Calculated properties

Q: What does HSE06 give for a CsBiSTe(112̄0) slab in No. 160 (thickness t = 6.5 Å)?
A: The E_vac − E_CBM is 3.2 eV.

Q: What does PBEsol give for a Nb atom occupying a Si lattice site (Nb_Si) in chalcopyrite cadmium silicon arsenide (substituted fraction x = 1/8) (remark: doubtful)?
A: The total magnetic moment per cell is 1 Bohr magnetons and the maximum spin magnetic moment on a single atom is 0.603 Bohr magnetons.

Q: What does r2SCAN give for the (001) surface of ZrFe4Si2 in P42/mnm (7.3 Å film)?
A: The magnetic moment per atom is 1.4 Bohr magnetons per atom.

Task: estimate the BEEF-vdW result for a Ti₄RhPd(1 1 0) slab in No. 123 (thickness t = 8.6 Å).
Answer: WF 4.2 eV

Task: estimate the HSE06 result for a Ga atom occupying a Co lattice site (Ga_Co) (next to 4 Al, 4 Co and 4 Ta) in Ta₂Co₃Al₃ in No. 115 (substituted fraction x = 1/12).
Answer: electronic DOS in a window of about ±0.4 eV centered on the Fermi energy 0.248 states/eV per atom, spin polarization near E_F -17.29 %, total magnetic moment per cell 24.39 Bohr magnetons and maximum spin magnetic moment on a single atom 2.287 Bohr magnetons

Q: What does r2SCAN give for Li2SrAsH in Cmcm?
A: The compression modulus is 39 GPa.

Task: estimate the r2SCAN0 result for Cs₂Rb₂Ag₃AuS₂Se₂ in No. 1 (remark: doubtful: the cells may differ in a second way, such as a distortion that only some of them made, so their differences needn't come from the stated change).
Answer: calculated band gap E_g 3.6 eV

Q: What does r2SCAN give for an Al atom occupying an In lattice site (Al_In) (site 1 of 3) in ordered Sc₀.₂In₀.₆Ga₀.₂N in No. 160 (substituted fraction x = 1/9)?
A: The lattice parameter a is 3.419 angstrom, the unit-cell edge length c is 41.81 angstrom, the average distance from the dopant site to its 4 nearest neighbors is 1.913 angstrom and the relative change in volume per atom is -2.758 %.